Computed values

| compound | case | functional | remark | core-level Rh 3d5/2 binding energy (from the Fermi level, calibrated to one measured line) [eV] | core-level Rh 3d5/2 binding-energy shift (relative to the substrate's own line) [eV] |
|---|---|---|---|---|---|
| clean Rh(111) surface | surface Rh atom (bonded to H and 9 Rh, and to C of the adsorbate; 0.1 Å above the adsorbate-free surface's top heavy atom) beside the adsorbed product of the step NMe2* → MeN=CH2* + H* (earlier: NMe2 is adsorbed alone), 1.01 nm⁻² coverage | PBEsol ΔSCF on r²SCAN+rVV10 geometries | its lab check passed, but had no case like this; the product may have lower forms | 307.15 | -0.07 |